First-principles data

ScMnAsO [P4/nmm], +1% biaxial strain in the (001) plane; HISS (remark: without LO-TO splitting); maximum zone-center phonon frequency (no LO-TO splitting) 489 cm⁻¹
Ca3SeC3 [P-6m2, #187], ε_[0001] = -2.25%, uniaxial; SG4; calculated bandgap energy 1.06 eV
Cd2BaRb2O4 [C2/m, #12]; hybrid DFT (HSE06); mean Rb-site bond distance (CN = 5) 2.959 Å
AlB2N3 [Imm2, #44]; DD-RSH-CAM; calculated minimum direct band gap 5.658 eV
Ga2Al3P3Se3 [Pmm2, #25]; MACE-MPA-0 (machine-learned potential); transverse sound velocity v_t of the polycrystalline aggregate 2.852 km/s; Debye temperature Θ_D from the average sound velocity 333.0 K
HgCd2S2Te [Imm2, #44]; DFT (r2SCAN); lowest zone-center optical phonon frequency (negative if imaginary) 18.33 cm⁻¹; κ_l,avg (300 K) 1.011 W m-1 K-1; κ_l,avg (300 K, no isotope scattering) 1.019 W m-1 K-1
In4CuNi [P4/mmm, #123], under 6 GPa pressure; DFT (LDA); volume per atom 18.1 Å³ per atom
BaLiCuSi [R3m]; r²SCAN+SOC; ΔE_f -0.32 eV per atom